## Cd<sub>4</sub>Zn<sub>2</sub>Te<sub>3</sub>S<sub>3</sub> (space group C2)
WC results
harmonic mean of the directional hole effective masses: 0.178 m₀

## SnGe2SiO8 (space group Cmm2)
DFT (PBE) results
cell length a: 6.313 Å
unit-cell edge length b: 6.433 Å
c-axis lattice parameter: 5.899 Å

## ordered Mg<sub>0.5</sub>Cd<sub>0.5</sub>Ga<sub>2</sub>O<sub>4</sub> (space group F-43m)
DFT (PBEsol) results
arithmetic mean of the Voigt and Reuss shear moduli: 64.53 GPa
E<sub>VRH</sub>: 172.2 GPa
Γ-point frequency of the computational cell's topmost phonon branch: 731.0 cm^-1
enthalpy of mixing ΔH<sub>mix</sub> from the Fd-3m end members MgGa<sub>2</sub>O<sub>4</sub> and CdGa<sub>2</sub>O<sub>4</sub>: 12.41 meV per atom
Hill-averaged Poisson ratio: 0.335
speed of sound (longitudinal, polycrystalline): 6.659 km s⁻¹

## wurtzite AlAs (space group P6<sub>3</sub>mc)
HSE06 hybrid DFT results
theoretical energy band gap: 2.44 eV
measured: AlAs (cubic, F-43m): band gap 2.16 eV (indirect)